Calculated properties

DFT (PBEsol) gives ZnMgLi2N2 in R3m a hole effective mass (harmonic mean over directions) of 0.462 m_0, a Voigt–Reuss–Hill shear modulus of 86.72 GPa, an E_Hill of 206.7 GPa, a C11 of 223.6 GPa and a C12 of 49.43 GPa.
DFT (PBEsol) predicts that YNaSSe in R3m has a hole effective mass (harmonic mean over directions) of 0.498 m_0, a Voigt–Reuss–Hill shear modulus of 28.96 GPa, an E_Hill of 71.50 GPa, a C11 of 100.8 GPa and a C12 of 26.70 GPa.
r2SCAN meta-GGA predicts that MnRb2CsO4 in I-4 (remark: doubtful) has a hole effective mass (harmonic mean over directions) of 6.144 m_0.
r²SCAN+D3(BJ)-ATM predicts that ZnHg2CdTe4 in I-4 has a hole effective mass (harmonic mean over directions) of 0.102 m_0.